r2SCAN gives Sc6CP2S3 (C2/m) a Sc 3d PDOS at EF (states/eV/Sc atom) of 0.51, a C 2p PDOS at EF (states/eV/C atom) of 0.050, a P 3p PDOS at EF (states/eV/P atom) of 0.070 and a S 3p PDOS at EF (states/eV/S atom) of 0.056.
r2SCAN gives Sr3Ca12Zn (P4/mmm) a Sr 4d PDOS at EF (states/eV/Sr atom) of 1.33, a Ca 3d PDOS at EF (states/eV/Ca atom) of 0.80 and a Zn 3d PDOS at EF (states/eV/Zn atom) of 0.003.